Simulation summary

Within r²SCAN+rVV10, the (110) surface plane of vacancy-ordered double perovskite rubidium hexabromotitanate(IV) (terminated by 2 Br over Rb2TiBr2, from the bulk band edges) is found to have an ionization energy of 6.70 eV.